| compound | space group | theory | formation energy from the elements [eV/atom] |
|---|---|---|---|
| rhombohedral H2I2Pa | R-3m | r2SCAN+rVV10 | -0.87 |
| orthorhombic In3Ni | Pnma | r²SCAN | -0.10 |
| K2CrS3 | C2/c | r2SCAN+rVV10 | -1.17 |
| hexagonal LaMg3Pd2 | P6/mmm | r²SCAN | -0.55 |
| triclinic C13H16N2O3 | P-1 | r2SCAN+rVV10 | -0.26 |
| tetragonal FeV8 | I4/mmm | r²SCAN | -0.04 |
| monoclinic Bi3Cr2FeO12 | C2/c | r2SCAN+U | -1.61 |
| orthorhombic FeO5Y2 | Pnma | r2SCAN+U | -2.98 |
| UCuSb2 | P21/m | r²SCAN | -0.46 |
| rhombohedral Ca2Zn17 | R-3m | r²SCAN | -0.20 |
| tetragonal AgO2Y2 | I4/mmm | r²SCAN | -2.65 |
| tetragonal Cu2LaZn4 | I4/mmm | r²SCAN | -0.21 |